According to DFT-PBEsol, a neutral La vacancy in LaRuCoB2 [I-4m2] (25-atom cell) has an electronic density of states near the Fermi level (within about 0.4 eV) of 0.517 states/eV per atom. According to MACE-MPA-0 (machine-learned potential), a neutral Ge-on-Si antisite (site 1 of 3) in Sn2GeSi [Cm] (24-atom cell, from the pure elements) has a defect formation energy of -0.21 eV. According to r2SCAN+SOC, Ni4Au2Si7 [C2/m, monoclinic] has an electronic density of states near the Fermi level (within about 0.4 eV) of 0.176 states/eV per atom. According to PET-OMat-S (machine-learned potential), the point defect As_Te (next to 2 Cd and 2 Zn) in CdZn3Se2Te2 [Amm2, orthorhombic] (substitution level 1/8) has a substitution energy E_sub of 0.91 eV. At the MACE-MPA-0 (machine-learned potential) level, a neutral Nb interstitial in BaNb5O8 [P4/m] (28-atom cell, from the pure elements) shows a defect formation energy of 7.10 eV. According to DFT-PBEsol, WPt2Cu(110) surface [P4/mmm, tetragonal] (7.8 Å thin film) has an E_vac − EF of 5.09 eV. At the r2SCAN+SOC level, a neutral Hf vacancy in Mg2HfGa5 [P-1] (32-atom cell, from the pure elements) (remark: doubtful: it includes the strain energy of another functional's geometry) shows a defect formation energy of 1.76 eV. At the HSE06+D3(BJ) level, the point defect Cl_Se (site 2 of 4) in InGaSe2 [P-6m2, hexagonal] (substitution level 1/24) shows a calculated gap between the highest occupied and lowest unoccupied levels of 0.000 eV. According to optB88-vdW, the (010) surface of Mg2SiO4 [Fddd] (7.0 Å film) has an ionization potential of 7.39 eV. At the DFT-r2SCAN level, the neutral point defect Pt_Ag in Pt2AgSe4 [P2/m, monoclinic] (28 atoms per supercell, pure elements as reference) shows a defect formation energy of 0.85 eV. At the DFT-PBEsol level, the point defect B_P (next to 2 Co, 1 Fe and 1 P) in FeCoP4 [P2/m, monoclinic] (substitution level 1/16) shows a substitution energy E_sub of 1.99 eV. At the PET-MAD-S 1.6 (machine-learned potential) level, Hf2Ag7Au [Amm2, orthorhombic] shows a volume of 18.0 Å^3/atom. At the DFT-PBEsol level, HfAuZn4 [P6/mmm, hexagonal] (remark: without LO-TO splitting) shows a highest phonon wavenumber at q = 0 (without LO–TO splitting) of 227 cm^-1. At the AM05 level, Ni5In(100) surface [Cmmm, orthorhombic] (5.5 Å thin film) shows an electronic density of states near the Fermi level (within about 0.2 eV) of 1.634 states/eV per atom, a spin polarisation of the electronic states near the Fermi level of -63.74 % and a maximum spin magnetic moment on a single atom of 0.534 μB. At the DFT-PBEsol level, Y2Sc2Ge2N(100) surface [I4/mmm, tetragonal] (4.3 Å thin film) shows an E_vac − EF of 2.82 eV. According to vdW-DF, Sc3MnCu2Pb3 [Amm2, orthorhombic] has an electronic density of states near the Fermi level (within about 0.4 eV) of 0.595 states/eV per atom, a spin polarisation of the electronic states near the Fermi level of -39.61 % and a maximum spin magnetic moment on a single atom of 3.747 μB. According to DFT-r2SCAN, Ti5Se4(110) surface [I4/m, tetragonal] (13.6 Å thin film) has a surface energy of 0.57 J/m². According to rVV10, the neutral point defect Ti_Pt in TiPt2S2Se4 [P-3m1, trigonal] (36 atoms per supercell, pure elements as reference) has a defect formation energy of -1.58 eV. At the DFT-r2SCAN level, Ti2CuH2(100) surface [I4/mmm, tetragonal] (4.7 Å thin film) shows an E_vac − EF of 3.62 eV. At the HSE06+D3(BJ) level, PtInF6 [C2/m, monoclinic] (remark: doubtful: the average over energy may be far from the value at the Fermi level itself, and can even change the other way) shows an electronic density of states near the Fermi level (within about 0.2 eV) of 0.534 states/eV per atom. According to DFT-r2SCAN, a neutral Si vacancy in ScZrSi [P4/nmm] (24-atom cell) has an average outward relaxation of the first-neighbor shell around the defect of 0.056 Å and a largest displacement magnitude among host-lattice atoms of 0.149 Å. According to mBEEF, the neutral point defect V_Hg (site 4 of 5) in Be2Hg5Te7 [Cm, monoclinic] (42 atoms per supercell, pure elements as reference) (remark: doubtful: it includes the strain energy of another functional's geometry) has a defect formation energy of 1.50 eV. According to DFT-PBEsol, the neutral point defect V_Y (site 1 of 2) in Y3Sc2In3N8 [C2/m, monoclinic] (32 atoms per supercell, pure elements as reference) (remark: doubtful) has a defect formation energy of 8.92 eV. According to DFT-r2SCAN, AlB2-type WB2 [P6/mmm, hexagonal] has an electronic density of states near the Fermi level (within about 0.4 eV) of 0.437 states/eV per atom. According to DFT-HSE06, RuSeTe(001) surface [P21/c, monoclinic] (12.3 Å thin film) has a calculated energy band gap of 1.42 eV. According to DFT (LDA), the point defect Sb_Ru (site 2 of 3) in Ca2Ru3O8 [P1, triclinic] (substitution level 1/6) (remark: doubtful: it includes the strain energy of another functional's geometry) has a substitution energy E_sub of -1.06 eV. According to r2SCAN+SOC, the point defect Cu_Zn in MgAgZn2Se4 [I-42m, tetragonal] (substitution level 1/8) has an electronic density of states near the Fermi level (within about 0.4 eV) of 0.530 states/eV per atom. According to DFT-HSE06, SrMg2PtSi(100) surface [I4mm, tetragonal] (11.0 Å thin film) has an electronic density of states near the Fermi level (within about 0.2 eV) of 0.462 states/eV per atom. At the DFT-PBEsol level, the point defect Ta_W (site 1 of 2) in NbW2MoS8 [P1, triclinic] (substitution level 1/6) (remark: doubtful: it includes the strain energy of another functional's geometry) shows a substitution energy E_sub of -0.57 eV. According to DFT-HSE06, HfTiTaPd(110) surface [P4mm, tetragonal] (11.4 Å thin film) has an E_vac − EF of 4.08 eV. At the DFT-r2SCAN level, Co substituting for Ni (site 2 of 3) in PdNi6 [R-3m] (4.17% Co) shows an electronic density of states near the Fermi level (within about 0.4 eV) of 1.135 states/eV per atom, a spin polarisation of the electronic states near the Fermi level of -74.28 %, a M_tot per cell of 19.71 μB and a maximum spin magnetic moment on a single atom of 1.960 μB. At the DFT-r2SCAN level, a (100) film of MnAu3 (thickness ~8 Å, Pd replacing the outermost Au atoms) shows an E_vac − EF of 4.50 eV.